Simulation summary

Task: estimate the HISS result for a vacancy of Al in zinc-blende AlAs [F-43m] (net spin 1 μB at charge -2 and 0 μB at charge -3) (remark: such values missed their lab check).
Answer: PL band width W(0 K) for electron capture by the -2 state 0.20 eV and photoluminescence linewidth at 0 K for recombination of a valence-band hole with the defect in charge state -3 0.17 eV